Simulation summary

| Compound | Space group | Functional | Plasma frequency ω$_p$ [eV] | Fermi-surface rms average of v$_F$ [×10⁵ m/s] | Electrical resistivity times electron MFP [×10⁻¹⁶ Ω m²] | Lowest plasma frequency ω$_p$ [eV] | Maximum plasma frequency [eV] | Resistivity scaling figure of merit ρλ for the best axis [×10⁻¹⁶ Ω m²] |
|---|---|---|---|---|---|---|---|---|
| tetragonal ordered ZrAgGe$_{0.5}$Si$_{0.5}$As | P$\bar{4}$m2 | r2SCAN | 3.65 | 7.24 | 28.5 | 1.67 | 4.31 | 21.2 |
| trigonal Bi$_2$La$_3$S | P$\bar{3}$m1 | r2SCAN+rVV10 | 2.70 | 4.88 | 33.9 | 2.08 | 2.96 | 28.6 |
| K3Y2HfS6 | C2/m | r2SCAN | 2.07 | 3.34 | 41.5 | 1.25 | 2.37 | 32.1 |
| monoclinic Cu$_3$AsSe$_2$S$_2$ | C2 | r2SCAN | 1.22 | 2.80 | 97.0 | 1.12 | 1.27 | 89.0 |
| SrNi6Cu6 | Immm | r2SCAN | 3.65 | 3.22 | 12.8 | 2.83 | 4.10 | 10.2 |
| CsTlPb | Cm | r2SCAN | 2.90 | 6.16 | 37.4 | 0.50 | 4.92 | 13.1 |
| orthorhombic Pt$_4$ScYSi$_2$ | Amm2 | r2SCAN | 3.64 | 5.76 | 22.7 | 2.73 | 4.83 | 13.4 |
| Ru5Al6Ge | Immm | r2SCAN | 3.84 | 6.48 | 22.6 | 3.51 | 4.05 | 20.2 |
| Ta4AuGaC2 | P-6m2 | r2SCAN | 3.95 | 4.99 | 17.0 | 1.88 | 4.64 | 12.3 |
| tetragonal AlPtLaN | P4/nmm | r2SCAN | 4.33 | 6.22 | 16.9 | 4.30 | 4.35 | 16.6 |
| monoclinic Y$_4$CPS$_2$ | P2/m | r2SCAN | 3.94 | 7.84 | 25.1 | 3.71 | 4.09 | 24.0 |
| Sc2Ir3Si | P63/mmc | r2SCAN | 3.34 | 3.72 | 17.9 | 2.52 | 4.56 | 10.9 |
| tetragonal BiNiBaAs | P4/nmm | r2SCAN+rVV10 | 4.62 | 5.22 | 14.5 | 1.11 | 5.61 | 10.1 |
| RhAl2 | I4/mmm | r2SCAN | 4.65 | 6.64 | 15.2 | 4.16 | 4.88 | 14.1 |
| hexagonal InCuZr$_4$N$_2$ | P$\bar{6}$m2 | r2SCAN | 3.15 | 3.37 | 18.6 | 2.04 | 3.58 | 14.5 |
| tetragonal ordered Hf$_{0.5}$Zr$_{0.5}$Ir$_3$ | P4/mmm | r2SCAN | 5.85 | 5.61 | 8.76 | 5.78 | 6.00 | 8.41 |
| tetragonal Zn$_4$Au$_3$AgY$_2$ | P$\bar{4}$m2 | r2SCAN | 5.49 | 7.01 | 11.7 | 4.22 | 6.03 | 9.83 |
| orthorhombic Nb$_3$CP | Cmcm | r2SCAN | 4.49 | 4.46 | 12.0 | 3.45 | 5.72 | 8.52 |
| Ca2YAg2Al7 | R-3m | r2SCAN | 4.27 | 6.16 | 18.0 | 3.23 | 4.70 | 14.9 |
| trigonal PtIr$_2$Mg$_6$ | P$\bar{3}$m1 | r2SCAN | 4.68 | 8.23 | 19.2 | 3.91 | 5.02 | 17.0 |
| TmMg2 | P63/mmc | r2SCAN | 3.56 | 3.83 | 15.6 | 3.43 | 3.62 | 15.1 |
| orthorhombic Bi$_3$ScBa | Pbcm | r2SCAN+rVV10 | 3.99 | 6.24 | 31.5 | 0.35 | 4.90 | 20.3 |
| Ba2CaGa2 | R-3m | r2SCAN | 2.25 | 3.86 | 38.9 | 1.93 | 2.78 | 26.7 |
| trigonal ordered Zr$_{0.5}$Ti$_{1.5}$C | P$\bar{3}$m1 | r2SCAN | 2.50 | 2.55 | 21.8 | 2.22 | 2.62 | 20.4 |
| KCaMnBr6 | P-31c | r2SCAN+U+rVV10 | 0.44 | 0.43 | 117 | 0.28 | 0.50 | 92.4 |
| Sc8Ag2Al | C2/m | r2SCAN | 1.70 | 1.39 | 25.7 | 1.46 | 1.99 | 18.6 |
| Ac3GeSe2 | Immm | r2SCAN+rVV10 | 3.41 | 6.89 | 29.7 | 3.11 | 3.63 | 27.2 |
| monoclinic NiTa$_2$Te$_6$ | C2/m | r2SCAN+rVV10 | 1.80 | 3.41 | 55.9 | 0.57 | 2.76 | 25.7 |
| Ru2BrCl5 | Pmmn | r2SCAN+rVV10 | 2.18 | 2.77 | 34.3 | 0.79 | 3.59 | 14.3 |
| monoclinic ZnAu$_2$Ca$_8$ | Cm | r2SCAN | 2.24 | 3.06 | 32.5 | 1.95 | 2.50 | 27.7 |
| ScV6Ga6 | Immm | r2SCAN | 2.49 | 2.63 | 22.3 | 2.04 | 2.89 | 17.2 |
| tetragonal RuNi$_3$Y$_2$Ge$_4$ | P$\bar{4}$m2 | r2SCAN | 3.85 | 5.14 | 17.7 | 1.97 | 4.50 | 13.0 |